{"formula": "K4PdPtAs2", "sg": "C2/m", "xc": "r²SCAN+rVV10", "energy of formation [eV/atom]": -0.52}
{"formula": "PdPtSi", "sg": "Pnma", "xc": "DFT (r2SCAN)", "energy of formation [eV/atom]": -0.75}
{"formula": "K2AgYbCl6", "sg": "R-3m", "xc": "r²SCAN+rVV10", "energy of formation [eV/atom]": -2.02}
{"formula": "K4Eu2UGe4O16", "sg": "P-1", "xc": "DFT (r2SCAN)", "energy of formation [eV/atom]": -2.42}
{"formula": "BaTh2P3", "sg": "P63/mmc", "xc": "r²SCAN+rVV10", "energy of formation [eV/atom]": -1.63}
{"formula": "TiVGeN", "sg": "P-3m1", "xc": "DFT (r2SCAN)", "energy of formation [eV/atom]": -1.05}
{"formula": "SrYCoO4", "sg": "Cmcm", "xc": "r²SCAN+U", "energy of formation [eV/atom]": -2.69}
{"formula": "HfPd3Pt4", "sg": "Immm", "xc": "DFT (r2SCAN)", "energy of formation [eV/atom]": -0.54}